Calculated properties

compound & system & method & remark & stable charge state throughout the Si band gap [e] \\
\hline
an O vacancy near the interface of SiO2 on Si(001) (model 2) & 1.4 Å into the amorphous SiO2 from interface 1 & TASK & one site in one model; shallow levels aren't counted & 0.00 \\